DFT results

MoI adsorbate on the Si termination of hexagonal MoSi2(10-11) / rev-vdW-DF2 / shortest Mo-Si distance (adsorbate Mo, surface Si) 2.32 Å / shortest adsorbate-surface Mo-Mo bond length 2.65 Å / d(Mo–I) in the adsorbate 2.62 Å